Calculated properties

[DFT-r2SCAN] aluminium (space group Fm-3m), decohesion at a (111) layer of copper atoms substituting for aluminum, copper sheet concentration 3.63/nm², equivalent to 1 in every 4 primitive planar cells, neutral supercell, split at an interlayer distance of 2.30 Å: rigid separation energy (at a rigid opening of 2.2 Å) = 1.782 J/m², rigid separation energy (rigidly separated, far apart) = 1.982 J/m²
[DFT-r2SCAN] copper (space group Fm-3m), (111) cleavage through a layer of interstitial H, hydrogen sheet concentration 4.52/nm², equivalent to 1 in every 4 primitive planar cells, neutral supercell, split at an interlayer distance of 2.06 Å: rigid separation energy (at a rigid opening of 0.25 Å) = 0.252 J/m², rigid separation energy (at a rigid opening of 0.45 Å) = 0.625 J/m², rigid separation energy (at a rigid opening of 0.65 Å) = 1.009 J/m², rigid separation energy (at a rigid opening of 0.9 Å) = 1.429 J/m², rigid separation energy (at a rigid opening of 1.4 Å) = 2.008 J/m², rigid separation energy (at a rigid opening of 2.2 Å) = 2.440 J/m²
[DFT-r2SCAN] aluminium nitride (space group P63mc), cleavage fracture on (10-10) planes, B4 structure, cut through a 1.79 Å interplanar gap, each side ending in Al and N atoms: rigid separation energy (at a rigid opening of 1.4 Å) = 4.627 J/m², rigid separation energy (at a rigid opening of 1.9 Å) = 5.335 J/m², rigid separation energy (at a rigid opening of 2.6 Å) = 5.761 J/m², rigid separation energy (at a rigid opening of 3.6 Å) = 5.948 J/m², rigid separation energy (rigidly separated, far apart) = 6.006 J/m²